We ran r2SCAN+rVV10 on a Pca2_1 Hf0.5Zr0.5O2(111) ferroelectric capacitor with Ir(111) electrodes under short-circuit boundary conditions (6 cation planes thick, ordered alloy, fcc Ir strained to fit the film, abrupt single-domain model, polarization counted from cubic fluorite, with 1/2 O removed and 1/2 N added for each outermost cation at its top interface, polarized toward the top interface) (remark: not checked against measurements; includes any change in the interface's reconstruction) and found that its energy change from the stoichiometric interface (relative to O2 and N2 at 0 K, uncorrected) is 2.71 eV per O replaced. We ran PBEsol on r2SCAN+rVV10 geometries on a RuAl(110)/Pca2_1-Hf0.5Zr0.5O2(001)/RuAl(110) heterostructure under short-circuit boundary conditions (8 cation planes thick, ordered alloy, CsCl-type RuAl strained to fit the film, abrupt single-domain model, polarization counted from cubic fluorite, with 1/2 O removed and 1/2 F added for each outermost cation at its top interface, polarized toward the top interface) (remark: not checked against measurements; includes any change in the interface's reconstruction) and found that its energy change from the stoichiometric interface (relative to O2 and F2 at 0 K, uncorrected) is -0.11 eV per O replaced. We ran spin-polarized r2SCAN+rVV10 on geometries relaxed without spin on a ferroelectric o-phase (Pca21) HfO2 (001) layer between two grounded Ti-terminated TiN (111) contacts (8 cation planes thick, rock-salt TiN strained to fit the film, abrupt single-domain model, polarization counted from cubic fluorite, with 1/2 O removed and 1/2 N added for each outermost cation at its top interface, polarized toward the top interface) (remark: not checked against measurements; includes any change in the interface's reconstruction) and found that its energy change from the stoichiometric interface (relative to O2 and N2 at 0 K, uncorrected) is 1.77 eV per O replaced.